Computed values

the gas-phase reaction Ga(nPr)Cl2 → GaHCl2 + propene; ωB97M-V//PBE0-D3(BJ) (remark: not checked against measurements); reaction enthalpy at 298 K 116.6 kJ/mol; Gibbs energy of reaction at 298 K and 1 bar 69 kJ/mol; Gibbs energy of reaction at 500 K and 1 bar 35 kJ/mol; Gibbs energy of reaction at 700 K and 1 bar 0.0 kJ/mol
gas-phase reaction WCl5 + B(OH)(OSiH3)2 → W(OB(OSiH3)2)Cl4 + HCl, second reactant: a molecular model of boron's hydroxyl; surface modeled: silica; r2SCAN-D4//ωB97X-D3(BJ) (remark: not checked against measurements; strong spin-orbit coupling is left out); reaction enthalpy at 298 K -14.9 kJ/mol
gas-phase reaction Al(iPr)3 + NH3 → Al(iPr)2(NH2) + C3H8; PBE0-D3(BJ) (remark: not checked against measurements); reaction enthalpy at 298 K -114.0 kJ/mol; reaction entropy at 298 K and 1 bar 5 J/(mol K)
silyl-transfer reaction MoCl5 + SiHCl3 → Mo(SiCl3)Cl4 + HCl in the gas phase; CCSD(T)//ωB97X-D3(BJ) (remark: not checked against measurements); reaction enthalpy at 298 K 44.2 kJ/mol
the gas-phase reaction Al(OMe)3 + H2S → Al(OMe)2(SH) + MeOH; r2SCAN-D4//PBE0-D3(BJ) (remark: not checked against measurements); reaction enthalpy at 298 K 20.9 kJ/mol
gas-phase reaction PH2(OiPr) → PH + iPrOH; ωB97M-V//PBE0-D3(BJ) (remark: not checked against measurements); reaction enthalpy at 298 K 227.5 kJ/mol; Gibbs energy of reaction at 298 K and 1 bar 181 kJ/mol; Gibbs energy of reaction at 500 K and 1 bar 149 kJ/mol; Gibbs energy of reaction at 700 K and 1 bar 117 kJ/mol
gas-phase reaction RuCl2(CO)3 → RuCl2(CO)2 + CO; r2SCAN+rVV10//PBE0-D3(BJ) (remark: not checked against measurements); reaction enthalpy at 298 K 147.5 kJ/mol
gas-phase reaction Ga(OMe)3 + H2S → Ga(OMe)2(SH) + MeOH; r2SCAN-D4//PBE0-D3(BJ) (remark: not checked against measurements); reaction enthalpy at 298 K -38.8 kJ/mol
the gas-phase addition MoOF4 + NH3 → Mo(NH2)(OH)F4; PW6B95-D3(BJ)//ωB97X-D3(BJ) (remark: not checked against measurements); reaction enthalpy at 298 K 55.0 kJ/mol
the gas-phase reaction HCl + Si(O)(OSiH3)2 → SiCl(OH)(OSiH3)2, second reactant: a molecular model of a silanone, which is an Si=O; surface modeled: silica; PBE0-D3(BJ)//ωB97X-D3(BJ) (remark: not checked against measurements); reaction enthalpy at 298 K -289.5 kJ/mol
vapor-phase conversion of MoO2Cl2 and Si2H6 into MoH(O)2Cl and SiH3SiH2Cl by exchange of ligands; CCSD(T)//ωB97X-D3(BJ) (remark: not checked against measurements); reaction enthalpy at 298 K 45.0 kJ/mol
gas-phase reaction RuCl3 → RuCl2 + Cl; r2SCAN+rVV10//PBE0-D3(BJ) (remark: not checked against measurements; spin-orbit coupling is treated only roughly); reaction enthalpy at 298 K 280.3 kJ/mol
gas-phase reaction YCp3 + HF → YCp2F + CpH; PBE0-D3(BJ) (remark: not checked against measurements); reaction enthalpy at 298 K -37.6 kJ/mol; reaction entropy at 298 K and 1 bar 74 J/(mol K)
gas-phase reaction Zn(C2H5)Cl → Zn(C2H5) + Cl; optB88-vdW//PBE0-D3(BJ) (remark: not checked against measurements); reaction enthalpy at 298 K 428.1 kJ/mol
the gas-phase reaction AlI → Al + I; r2SCAN+rVV10//PBE0-D3(BJ) (remark: not checked against measurements); reaction enthalpy at 298 K 351.9 kJ/mol
the gas-phase reaction ZrCp(NMe2)3 + NH3 → Zr(NH2)(NMe2)3 + CpH; CCSD(T)//PBE0-D3(BJ) (remark: not checked against measurements); reaction enthalpy at 298 K 98.1 kJ/mol